Computed values

formula & system & functional & remark & result \\
\hline
a-SiO2 with a surface OH coverage of 4.1 per nm² & reaction O-[C3H9Si]* + Ru(EtCp)2 → O-Ru(EtCp)* + [C3H9Si]EtCp (Ru(EtCp)2 = bis(ethylcyclopentadienyl)ruthenium) at a full inhibitor layer of (dimethylamino)trimethylsilane (bound by SiMe3(NMe2) + H* → SiC3H9* + C2H7N; 2.8 per nm²), less one molecule per cell,, 1.45 nm² cell & HSE06-D3(BJ)//r2SCAN+rVV10 & not checked against measurements; a higher saddle may lie on the way; from a constrained structure, not a true saddle; one patch of a glass that a learned potential made; the slab has a lower form & transition-state energy relative to the separated reactants 3.36 eV; activation barrier from the adsorbed state 4.20 eV \\
clean (100) surface of TiN & reaction Ru(EtCp)2 → C14H17Ru* + H* (by C-H scission, on the surface's metal atoms; Ru(EtCp)2 = bis(ethylcyclopentadienyl)ruthenium) at a full inhibitor layer of isopropanol (bound by iPrOH → C3H7O* + ½ H2; 5.0 per nm²), less one molecule per cell,, 1.78 nm² cell & optB88-vdW//r2SCAN+rVV10 & not checked against measurements & transition-state energy relative to the separated reactants 1.29 eV; activation barrier from the adsorbed state 2.27 eV; shift of the transition-state energy by the inhibitor, inhibited less uninhibited surface, each at its best site 1.08 eV; reaction energy to the adsorbed products, relative to the separated reactants 0.33 eV \\
amorphous HfO2 with 6.7 OH per nm² & reaction O-H* + Hf(NMe2)4 → O-Hf(NMe2)3* + HNMe2 (Hf(NMe2)4 = tetrakis(dimethylamido)hafnium) at a full inhibitor layer of ethanethiol (bound by EtSH + OH* → C2H5S* + H2O; 3.3 per nm²), 1.19 nm² cell & optB88-vdW//r2SCAN+rVV10 & not checked against measurements; from a constrained structure, not a true saddle; one patch of a glass that a learned potential made & transition-state energy relative to the separated reactants 0.04 eV; activation barrier from the adsorbed state 1.06 eV; shift of the transition-state energy by the inhibitor, inhibited less uninhibited surface, each at its best site 2.06 eV \\
amorphous Si3N4 with 4.3 NH2 and 4.3 NH per nm² & reaction [CH3O3S]* + Ru(tmm)(CO)3 → [CH3O3S]Ru(tmm)(CO)2* + CO (Ru(tmm)(CO)3 = tricarbonyl(trimethylenemethane)ruthenium) at a full inhibitor layer of methanesulfonic acid (bound by MeSO3H + NH2* → CH3SO3* + NH3; 3.4 per nm²), 1.16 nm² cell & r2SCAN+rVV10 & not checked against measurements; an unconfirmed saddle; its edge-sharing tetrahedra may be unusually reactive; one patch of a glass that a learned potential made; the slab has a lower form & transition-state energy relative to the separated reactants 1.30 eV; activation barrier from the adsorbed state 1.98 eV \\
bare Ru(0001) surface & reaction Ru(dmbd)(CO)3 → C9H9O3Ru* + H* (by C-H scission; Ru(dmbd)(CO)3 = tricarbonyl(2,3-dimethylbutadiene)ruthenium) at a full inhibitor layer of ethanol (bound by EtOH → C2H5O* + ½ H2; 5.7 per nm²), 1.57 nm² cell & rev-vdW-DF2//r2SCAN+rVV10 & not checked against measurements; an unconfirmed saddle; the inhibitors move aside, over an unknown barrier & transition-state energy relative to the separated reactants 1.70 eV; activation barrier from the adsorbed state 2.08 eV; shift of the transition-state energy by the inhibitor, inhibited less uninhibited surface, each at its best site 4.88 eV \\
hydroxyl-terminated α-Al2O3(0001), 15.3 bridging OH per nm² & reaction O-H* + Ir(acac)3 → O-Ir(acac)2* + Hacac (first ligand exchange), 1.37 nm² cell & rev-vdW-DF2//r2SCAN+rVV10 & r2SCAN+rVV10 missed its lab check on barriers; a higher saddle may lie on the way; a structure isn't fully relaxed; crowded by its periodic images & transition-state energy relative to the separated reactants 0.50 eV \\
bare W(110) surface & reaction ZrCp(NMe2)3 → C11H22N3Zr* + H* (by C-H scission; ZrCp(NMe2)3 = (cyclopentadienyl)tris(dimethylamido)zirconium), 1.13 nm² cell & RPBE//r2SCAN+rVV10 & r2SCAN+rVV10 missed its lab check on barriers; crowded by its periodic images & transition-state energy relative to the separated reactants 0.43 eV \\
m-ZrO2(-111) hydroxylated with 4.5 bridging OH nm⁻² & reaction [C4H9S]* + Ru(tmm)(CO)3 → [C4H9S]Ru(tmm)(CO)2* + CO (Ru(tmm)(CO)3 = tricarbonyl(trimethylenemethane)ruthenium) at a full inhibitor layer of butanethiol (bound by BuSH + OH* → C4H9S* + H2O; 3.0 per nm²), less one molecule per cell,, 1.33 nm² cell & r2SCAN+rVV10 & not checked against measurements; an unconfirmed saddle & transition-state energy relative to the separated reactants 0.63 eV; activation barrier from the adsorbed state 1.59 eV \\